Computed values

* RbCuTe (P4/nmm): DFT (PBEsol) (remark: without LO-TO splitting) highest optical phonon frequency at Γ 131 1/cm